DFT results

YCoGe2 (Cmcm)
functional: r²SCAN
shear modulus: 45 GPa
Young's modulus: 120 GPa

ordered AgInSe$_{0.5}$S$_{1.5}$ (C2, #5)
functional: r²SCAN+rVV10
shear modulus: 13 GPa
Young's modulus: 36 GPa

orthorhombic perovskite CaRuO$_3$
functional: r²SCAN
shear modulus: 83 GPa
Young's modulus: 219 GPa

Sc$_2$Mn$_3$Fe (Cmcm, #63)
functional: r²SCAN
shear modulus: 60 GPa
Young's modulus: 142 GPa

Ba3CoTa2O9 (P-3m1)
functional: r²SCAN+U
shear modulus: 80 GPa
Young's modulus: 203 GPa

ZrSbO$_4$ (P$\bar{1}$, #2)
functional: r²SCAN
shear modulus: 55 GPa
Young's modulus: 143 GPa

Zr$_3$AlO (Pm$\bar{3}$m, #221)
functional: r²SCAN
shear modulus: 5 GPa
Young's modulus: 16 GPa

Cr$_2$AlB$_2$ (Cmmm, #65)
functional: r²SCAN
shear modulus: 183 GPa
Young's modulus: 423 GPa

BaY$_4$Si$_5$O$_{17}$ (P2$_1$/m, #11)
functional: r²SCAN
shear modulus: 53 GPa
Young's modulus: 139 GPa

CdP$_2$ (I4$_1$22, #98)
functional: r²SCAN+rVV10
shear modulus: 29 GPa
Young's modulus: 74 GPa

Bi(N$_3$)$_3$ (P$\bar{1}$, #2)
functional: r²SCAN
shear modulus: 12 GPa
Young's modulus: 30 GPa

La$_2$SnTe (C2/c, #15)
functional: r²SCAN+rVV10
shear modulus: 29 GPa
Young's modulus: 73 GPa